Computed values

At the DFT (PBEsol) level, orthorhombic Mg₂S₂SeZn (space group Cmc2₁, orthorhombic) shows a cell volume per atom of 23 Å^3/atom.
At the HSE06 hybrid DFT level, orthorhombic BrFRb (space group Fmmm, orthorhombic) shows a cell volume per atom of 28 Å^3/atom.
At the SevenNet-0 (machine-learned potential) level, tetragonal Cd₂Li₂Ti (space group P4/m, tetragonal) shows a cell volume per atom of 18 Å^3/atom.
According to DFT (PBEsol), hexagonal As₂SiTi₃Zr₃ (space group P6̄2m, hexagonal) has a cell volume per atom of 17 Å^3/atom.
At the DFT (PBEsol) level, tetragonal Ag₂GaSiSr (space group I4mm, tetragonal) shows a cell volume per atom of 20 Å^3/atom.
At the MACE-MPA-0 (machine-learned potential) level, Y2CuAgSe4 (space group Pm) shows a cell volume per atom of 25 Å^3/atom.
At the r2SCAN+SOC level, tetragonal AgCuZn₂ (space group I4̄m2, tetragonal) shows a cell volume per atom of 14 Å^3/atom.
According to r2SCAN meta-GGA, tetragonal MoRh₄ (space group I4/m, tetragonal) has a cell volume per atom of 14 Å^3/atom.
According to MACE-MPA-0 (machine-learned potential), tetragonal Cu₈Rh (space group I4/mmm, tetragonal) has a cell volume per atom of 12 Å^3/atom.
At the r2SCAN meta-GGA level, delafossite PdCoO2 (space group R-3m) shows a cell volume per atom of 10 Å^3/atom.
At the DFT (PBEsol) level, SrZn (space group Pnma) shows a cell volume per atom of 30 Å^3/atom.
At the DFT (PBEsol) level, cubic Cl₆KRe (space group Fm3̄m, cubic) shows a cell volume per atom of 39 Å^3/atom.
According to r2SCAN meta-GGA, orthorhombic Al₂CdGa₂LiTi₂ (space group Fmm2, orthorhombic) has a cell volume per atom of 16 Å^3/atom.
At the DFT (PBEsol) level, orthorhombic ordered IrAl₀.₅Ga₀.₅O₄ (space group Imm2, orthorhombic) shows a cell volume per atom of 10 Å^3/atom.
At the DFT (PBEsol) level, orthorhombic CaGe₂NiSn (space group Fmm2, orthorhombic) shows a cell volume per atom of 20 Å^3/atom.
According to r2SCAN meta-GGA, Cd2HgSe2Te (space group Cm) has a cell volume per atom of 31 Å^3/atom.
At the r2SCAN+rVV10 level, monoclinic MoSe₃SnTe (space group Pm, monoclinic) shows a cell volume per atom of 25 Å^3/atom.
At the SCAN+rVV10 level, tetragonal CdPbS₂ (space group P4/mmm, tetragonal) shows a cell volume per atom of 23 Å^3/atom.
According to PET-OMat-S (machine-learned potential), monoclinic AlFe₂Pd₈ (space group C2/m, monoclinic) has a cell volume per atom of 15 Å^3/atom.
According to DFT-LDA, monoclinic ordered BaAu₂Si₀.₅Ge₀.₅S₂Se₂ (space group P2, monoclinic) has a cell volume per atom of 24 Å^3/atom.
According to PET-OMAD-S (machine-learned potential), orthorhombic BNbW (space group Cmcm, orthorhombic) has a cell volume per atom of 13 Å^3/atom.
According to r2SCAN meta-GGA, hexagonal InPd₂Sr (space group P6₃/mmc, hexagonal) has a cell volume per atom of 24 Å^3/atom.
At the r2SCAN meta-GGA level, monoclinic Hg₃Pb₃S₄SeTe (space group Cm, monoclinic) shows a cell volume per atom of 30 Å^3/atom.
At the HSE06 hybrid DFT level, monoclinic AsBi₂LaTeY₃ (space group C2/m, monoclinic) shows a cell volume per atom of 30 Å^3/atom.